Ge2Hg3Ni8Zn3 [Amm2, No. 38] was studied in WC, where its mean density of states in a window of roughly ±0.4 eV centred on EF equals 0.584 states/eV per atom.
Ba2Br2CNP [Cm, No. 8] was studied in vdW-DF3-opt2 (remark: doubtful: the cell and its end members may not have kept one structure), where its formation energy referenced to the C2/m phases of Ba2CN2Br2 and Ba2CP2Br2 equals 25.63 meV atom⁻¹.
Zn substituting for Ga in CrPt6Ga [P4/mmm] (1 in 4) was studied in PBEsol+DMFT, where its maximum PM-phase persistent d-shell moment equals 3.468 Bohr magnetons and its largest instantaneous d-shell magnetic moment equals 3.731 Bohr magnetons.
HfHgLi4 [C2/m, No. 12] was studied in HSE06, where its computed electronic band gap equals 0.00 eV.
Within r²SCAN, BaHInSn [P3m1, No. 156] is found to have a cell parameter a of 4.769 Å and a cell length c of 5.461 Å.
A (10-10)-oriented surface of CdCo2F6 [P-31m, No. 162] (13.4 Å thick film) was studied in r2SCAN+rVV10, where its net magnetization equals 0.67 μB per atom.
A (010) film of osmium ditelluride (approximately 13 Å thick) was studied in MVS, where its IP equals 5.16 eV.
Within optB88-vdW, silver incorporated on the gold sublattice (Ag_Au) in AuBi6Pd3Sb2 [R-3, No. 148] (1 out of 4) (remark: doubtful: it includes the strain energy of another functional's geometry) is found to have a substitution energy E_sub of 0.55 eV.
Copper incorporated on the nickel sublattice (Cu_Ni) in NiRuW2 [P4/mmm, No. 123] (1 out of 8) was studied in r²SCAN, where its cell parameter a equals 3.812 Å, its cell length c equals 3.833 Å, its average distance from the dopant site to its 12 nearest neighbors equals 2.713 Å and its relative change in volume per atom equals 0.257 %.
Within PET-MAD-S 1.6 (machine-learned potential), Ag4AuBa5 [P4/mmm, No. 123] is found to have a G_VRH of 12.56 GPa, a Young's modulus E in the Hill approximation of 33.33 GPa, an elastic stiffness c11 of 47.92 GPa, an elastic stiffness c12 of 24.78 GPa, an elastic stiffness c13 of 24.09 GPa and an elastic stiffness c33 of 47.32 GPa.
A (100)-oriented surface of MnNb2Si2 [P4/mbm, No. 127] (6.3 Å thick film) was studied in r2SCAN+rVV10 (remark: not the ground state), where its net magnetization equals 0.42 μB per atom.
Within HSE12s, a (010)-oriented surface of S5Sc5Se [P-1, No. 2] (5.5 Å thick film) is found to have a mean density of states in a window of roughly ±0.2 eV centred on EF of 0.345 states/eV per atom.